First-principles data

With r²SCAN-D4/SMD//B3LYP-D4, we obtain for the aqueous YCl2(H2O)-OY(OH)2(H2O) + H2O2 reaction (Y–O cleaved, etchant O–O bond preserved, Y2O3 cluster model) (3 additional explicit water molecules, 1 M etchant, pathway in which the metal first binds the incoming group) (remark: this method missed its lab check; includes the metal's uptake of water; the metal may hold too few waters; forms with a further bridge, which can be much lower, were left out) a ΔG_TS4 relative to the sum of the isolated reactants (Y-O scission, T = 25 °C) of -63.7 kJ/mol and a relative free energy of the product complex (PC) at 25 °C, with the sum of the isolated reactants set to zero of -77.2 kJ/mol.